amorphous InGaZnO4 (cooled at 270 K/ps), O atom (bonded to 2 In and 1 Zn; 2.81 Å from the defect) at interstitial H (charge +1; as a hydroxyl; nearest metals Ga at 2.3 Å, Ga at 2.7 Å, Zn at 2.7 Å, In at 2.8 Å and Zn at 3.0 Å) / HSE06 on r²SCAN geometries (remark: such values missed their lab check; a learned potential made the glass) / nuclear quadrupole coupling constant C_Q of ¹⁷O 5.24 MHz